First-principles data

Compound  Symmetry  System  Theory  Remark  Cu–P bond-stretching force constant (3 nearest P neighbours) [eV/Å²]  Cu–In bond-stretching force constant (3 nearest In neighbours) [eV/Å²]  Spring constant along the line from copper to the 4th closest phosphorus atom [eV/Å²]
zinc-blende indium monophosphide  #216  interstitial Cu, charge state +1  r²SCAN  rough, as an atom is too loosely held to be harmonic  2.2  1.9  -0.2